- orthorhombic Hg3SeTe2 in No. 44, P_Te defect, substitution level 1/10: r2SCAN calculated gap between the highest occupied and lowest unoccupied levels 0.000 eV
- monoclinic Y2Ag2Ga3 in No. 12: r2SCAN volume 20.1 Å^3/atom
- rhombohedral Ga3Al4As7 in No. 146: HSE06 calculated largest gap near E_F 2.109 eV, calculated gap between the highest occupied and lowest unoccupied levels 2.109 eV
- Hf2ZrIrAu2Al3 in Amm2, (010) surface, 17.5 Å film: MACE-MPA-0 (machine-learned potential) γ_surf 1.73 J/m^2
- orthorhombic Sr2BeP2 in No. 36: PET-OMAD-S (machine-learned potential) volume 23.9 Å^3/atom
- Ti13Ni2 in P-1: HSE06 (remark: doubtful: it includes the strain energy of another functional's geometry) ΔH_f -0.07 eV/atom
- monoclinic YSc4AlN6 in No. 10: DD-r2SCANH calculated largest gap near E_F 1.230 eV, calculated gap between the highest occupied and lowest unoccupied levels 1.230 eV
- tetragonal Sr2PdNi3As4 in No. 115: MACE-MPA-0 (machine-learned potential) B_0 81 GPa
- tetragonal ordered Al0.25In0.5Ga0.25As in No. 111: PBEsol volume 25.4 Å^3/atom
- monoclinic PtPdTe4 (110) in No. 12, 7.9 Å thick: HSE06 density of states within about 0.2 eV of the Fermi energy 0.272 states/eV per atom
- orthorhombic SrGa2B2O7 in No. 63, Ga_i^0 defect, 48-atom supercell: r2SCAN total magnetic moment per cell 1 Bohr magnetons, largest single-site spin moment (m_max) 0.137 Bohr magnetons
- cubic MgPd2Cu in No. 225: PBEsol lowest Γ-point phonon frequency excluding acoustic modes (imaginary reported as negative) 146.2 cm^-1
- tetragonal Hf5Ru4Ni (110) in No. 123, 6.8 Å thick: r2SCAN vacuum work function 4.35 eV
- YSnSbO6 in P-31m: r2SCAN volume 13.3 Å^3/atom
- tetragonal FeCo3Ga2 (110) in No. 123, 4.0 Å thick: r2SCAN (remark: doubtful: it includes the strain energy of another functional's geometry) γ_surf 1.81 J/m^2
- tetragonal IrNi6Cu in No. 123, Co_Ir defect, substitution level 1/4: r2SCAN+rVV10 density of states within about 0.4 eV of the Fermi energy 0.997 states/eV per atom, spin polarization near the Fermi level -54.89 %, total magnetic moment per cell 21.22 Bohr magnetons, largest single-site spin moment (m_max) 2.090 Bohr magnetons
- cubic Mg2VO4 in No. 227, Pd_V defect, substitution level 1/4: r2SCAN (remark: doubtful) substitution energy E_sub 6.86 eV
- Te in Pm-3m, (001) surface, 9.5 Å film: r2SCAN mean NN distance 3.022 Å, vertical distance between the film's topmost and bottommost nuclei 6.045 Å, shortest interatomic distance d_min 3.022 Å
- hexagonal perovskite Ba5Ta4O15, Ir_Ta defect (3-fold site), substitution level 1/4: r2SCAN (remark: doubtful: differences from other cells or methods may come from unequal k-meshes, smearings or other settings) largest single-site spin moment (m_max) 0.829 Bohr magnetons
- monoclinic Mg3Cu8In in No. 8, Li_Cu defect (site 1 of 4), substitution level 1/24: PBEsol substitution energy E_sub -0.01 eV
- Zr3Sn in Pm-3m, (111) surface, 12.7 Å film: r2SCAN vacuum work function 4.07 eV
- tetragonal SrMgPdSi2 in No. 119, Pt_Pd defect, substitution level 1/5: SCAN+rVV10 (remark: doubtful: it includes the strain energy of another functional's geometry) substitution energy E_sub -0.68 eV
- inverse Heusler Fe2CoAl, Ge_Al defect, substitution level 1/8: SOGGA (remark: doubtful: the average over energy may be far from the value at the Fermi level itself, and can even change the other way) spin polarization near the Fermi level -7.49 %
- cubic Mg2Sc6C in No. 225, V_Sc^0 defect, 36-atom supercell, elemental reference states: LDA (remark: doubtful: it includes the strain energy of another functional's geometry) energy of formation 2.64 eV
- tetragonal ordered SrAg2In1.5Al0.5 in No. 115, Ag_i^0 defect, 30-atom supercell, elemental reference states: HSE06 (remark: doubtful: it includes the strain energy of another functional's geometry) energy of formation 1.01 eV
- Ti4CO in I41md: PBEsol density of states within about 0.4 eV of the Fermi energy 0.515 states/eV per atom
- Hf2ScNb5C8 in P1, close pair: r2SCAN d_min(Sc–Sc) 3.190 Å
- hexagonal Mg4Pt2GaGe in No. 187: r2SCAN ΔH_f -0.67 eV/atom
- trigonal Pt7Ag2 in No. 162, Co_Pt defect (next to 6 Ag and 6 Pt), substitution level 1/21: PBEsol (remark: doubtful) total magnetic moment per cell 2.873 Bohr magnetons
- Mg2Cr2O7 in C2/m: HSE06 largest single-site spin moment (m_max) 1.225 Bohr magnetons
- ramsdellite TiO2 in No. 62, Mn_Ti defect, substitution level 1/16: HSE06 unit-cell edge length a 9.414 Å, lattice parameter b 2.948 Å, c lattice constant 4.874 Å, average distance from the dopant site to its 6 nearest neighbors 1.902 Å, ΔV_atom/V_atom -0.737 %
- monoclinic K3TaNb2O9 in No. 6, V_O^0 defect (site 7 of 9), 30-atom supercell: PBEsol (remark: doubtful: the moment doesn't fit the electron count, so bands are partly filled on this k-mesh) total magnetic moment per cell 0.511 Bohr magnetons, largest single-site spin moment (m_max) 0.070 Bohr magnetons